First-principles data

According to PET-OMat-S (machine-learned potential), Sn4Pb4SeS5Te2 in Fmm2 has a V/N of 29.0 A^3/atom.